First-principles data

In experiments on La1 Ni3 (R-3m), a = 5.083, c = 25.09 Å (hexagonal). At the PBEsol level, rhombohedral La1 Ni3 (space group No. 166) shows a unit-cell edge length a of 4.967 angstrom, a lattice parameter c of 24.63 angstrom, a density of 8.946 g/cm3, a mean NN distance of 2.553 angstrom, a shortest La nearest-neighbour distance of 2.857 angstrom and a distance from lanthanum to the furthest atom in its first coordination sphere of 3.404 angstrom.